Computed values

## SrCr2(P2O7)2 [P-1], (001) surface, ending in half a plane of SrCr over O
r²SCAN+U results
surface energy: 1.33 J/m2

## LaCo5P3 [Cmcm], neutral La vacancy, La-rich
r2SCAN results
unrelaxed formation energy: 4.81 eV
change of net moment: -1.8 μB